[PBEsol (partly with r2SCAN force constants) + T-matrix and Boltzmann transport] 4H-SiC (P63mc), palladium substitutional on carbon, 4H polytype, hexagonal (h) C site, charge +2, no free-carrier scattering, 1e20 defects/cm³ (remark: the same calculation in r2SCAN missed its lab check on dopants that give free carriers; the defect's scattering is probably a little low; from a small supercell, whose images affect the defect strongly): defect contribution to the mean phonon scattering rate at 2 THz = 510 ns⁻¹, defect contribution to the mean phonon scattering rate at 3 THz = 19 ns⁻¹, defect contribution to the mean phonon scattering rate at 4 THz = 14 ns⁻¹, defect contribution to the mean phonon scattering rate at 6 THz = 33 ns⁻¹, defect contribution to the mean phonon scattering rate at 8 THz = 100 ns⁻¹, defect contribution to the mean phonon scattering rate at 12 THz = 120 ns⁻¹